{"formula": "Mg2Zn2Se3Te", "sg": "Cm", "case": "neutral vacant Mg site (Va_Mg) (site 1 of 2), 32-atom cell", "xc": "r2SCAN", "remark": "doubtful: the moment doesn't fit the electron count, so bands are partly filled on this k-mesh", "net spin moment of the cell [μB]": 1.496, "largest spin moment on one atom [μB]": 0.422}
{"formula": "VPd3", "sg": "Pm-3m", "case": "Cd-for-Pd substitution (Cd_Pd), 1 in 24", "xc": "PBEsol", "remark": "not the ground state; doubtful", "net spin moment of the cell [μB]": 10.99}